Simulation summary

compound & space group & case & theory & result \\
\hline
SiPd2 & I4/mmm & +3.38% shear strain between [100] and [001] & LDA+SOC & mean density of states in a window of roughly ±0.2 eV centred on E$_F$ 0.362 states/eV per atom \\
Co$_2$GaGe & Fm$\bar{3}$m, #225 & - & rSCAN & mean density of states in a window of roughly ±0.2 eV centred on E$_F$ 0.330 states/eV per atom; mean Fermi velocity ⟨v$_F$⟩ 6.141 10⁵ m/s; spin polarisation of the electronic states near the Fermi level 21.59 %; maximum local spin moment 0.797 Bohr magnetons \\